Mg4SSeTe2 in Pm, no. 6
functional: DFT (PBEsol)
Mg-site bond length averaged over the 4 nearest neighbours: 2.653 Å